DFT results

near-interface H interstitial in the nitrided SiO2/4H-SiC(11-20) stack, on the a-SiO2 side, 2.3 Å from interface 1, bonds: 1 N at charge +1, 1 Si at charge -1 | hybrid DFT (HSE06) (remark: one site in one model; one charge is only metastable; its depth differs with its charge; this method missed its lab check) | transition level above valence band of 4H-SiC (+1/0) 3.98 eV | transition level below conduction band of 4H-SiC (+1/0) -0.84 eV | transition level above valence band of amorphous SiO2 (+1/0) 6.52 eV | transition level below conduction band of amorphous SiO2 (+1/0) 0.95 eV